DFT results

With SCAN, we obtain for monoclinic NiGe (#12) (remark: doubtful: it includes the strain energy of another functional's geometry) a structural energy difference relative to the P213 form of -38.32 meV atom⁻¹.
Calculations on B2 CoAl (#221) with EAM (force field) yield a structural energy difference relative to the P213 form of -178.4 meV atom⁻¹.